First-principles data

When Te substituting for I in AuI (space group Cmme) (1 in 16) is calculated with rVV10, the substitution energy is 1.1 eV.